Task: estimate the a learned potential result for a-Te-S-Ge (36.1 at.% S and 18 at.% Ge, balance Te).
Answer: ρ 4.276 g/cm³, number density (ρN) 30.93 atoms/nm³ and average number of nearest neighbors per atom 2.475

Task: estimate the r²SCAN result for a-SiAlON (33.5 at.% Si, 3.3 at.% Al, 45.5 at.% O and 17.7 at.% N) (remark: a learned potential made the glass).
Answer: static dielectric constant ε0 5.86